First-principles data

r²SCAN with semicore states gives an O atom (bonded to 1 Ga and 3 Zn at 1.86 to 2.08 Å) in InGaZnO4 (amorphous, low density, 5.53 g/cm³) (pristine structure from quench run 5) (remark: such values missed their lab check; a learned potential made the glass; the sign means little, as η is near 1) an oxygen-17 quadrupolar coupling C_Q of 2.47 MHz.